Simulation summary

r²SCAN run on tetragonal MgSc₄S₅ (space group I4/m) finished: B_0 = 100 GPa
r²SCAN run on orthorhombic Nb₁₄MoRu (space group Cmmm) finished: hyperbolic spectral bandwidth Δ(ħω) = 0.00 eV, mean imaginary part of the interband dielectric function from 800 to 2500 nm = 43
r²SCAN run on TiB (space group Pnma) finished: Ti 3d contribution to N(E_F) in states per eV per Ti atom = 0.81, B 2p contribution to N(E_F) in states per eV per B atom = 0.068
r2SCAN shifted to the HSE06 gap run on TlSrIO6 (space group P312) finished: energy at which direct absorption first reaches 1 per micrometre = 4.06 eV, calculated optical absorption onset relative to E_g = 0.79 eV, energy at which direct absorption first reaches 10 per micrometre = 4.68 eV, direct-transition absorption coefficient α(589 nm) = 0.00 per μm, ideal solar cell efficiency η (thickness L = 0.5 μm, direct absorption) = 0.5 %
r²SCAN run on rhombohedral Mg₄Pt₃Au (space group R-3m) finished: formation enthalpy = -0.80 eV atom⁻¹
r2SCAN+U run on BaTaV2O8 (space group P1) finished: n(O 2p) per atom summed over filled states = 4.9, normalized first moment of the occupied O 2p projected density of states about the VBM = -4.62 eV
r2SCAN+rVV10 run on Rb4CePa3S12 (space group Im-3m) finished: average net Bader charge per Rb atom = 0.85 e, average net Bader charge per Ce atom = 1.96 e, average net Bader charge per Pa atom = 2.34 e, average net Bader charge per S atom = -1.03 e
r²SCAN run on tetragonal ZrNi₅Al₂ (space group I4/mmm) finished: Zr 4d contribution to N(E_F) in states per eV per Zr atom = 0.23, Ni 3d contribution to N(E_F) in states per eV per Ni atom = 0.30, Al 3p contribution to N(E_F) in states per eV per Al atom = 0.24
r²SCAN run on Sr2PtAu2 (space group C2/m) finished: density of states at the Fermi energy including spin-orbit interaction = 0.32 per eV per atom
r²SCAN run on K6Pb2O5 (space group P-1) finished: C44 = 17.6 GPa, C55 = 15.4 GPa, C66 = 14.3 GPa, C14 = 2.0 GPa, C15 = 2.4 GPa, C16 = -1.3 GPa
r2SCAN + SOC run on monoclinic KAgLaCl₅ (space group C2/c) finished: valence-band spin-splitting energy = 0.00 meV, valence-band spin-splitting strength α_v = 0.00 eV Å, conduction-band spin splitting = 0.00 meV, conduction band spin splitting parameter α_c = 0.00 eV Å
r²SCAN run on orthorhombic Ta₂Pt (space group Fmmm) finished: volume-specific absorption cross-section σ_abs/V of a small sphere in H₂O (400–700 nm) = 11 μm²/μm³, volume-specific absorption cross-section σ_abs/V of a small sphere in H₂O (700–1350 nm) = 4.8 μm²/μm³